When the band of the O-H stretch of hydrogen-bonded OH bonded to Hf and Si (one mode per cell) at the reacting site after the step O-SiMe3* + HfCl4 → O-HfCl3* + SiMe3Cl (earlier: SiMe3(NMe2) binds at O-H and loses NMe2 as HNMe2) on SiO2(101) (α-cristobalite, 4.9 single silanols/nm²) (supercell cross-section 1.6 nm²) is calculated with r2SCAN+rVV10 (remark: such values missed their lab check in r2SCAN+rVV10; the product may have lower forms), the harmonic normal-mode frequency is 3536 cm^-1 and the harmonic wavenumber after deuteration (H → D) is 2576 cm^-1.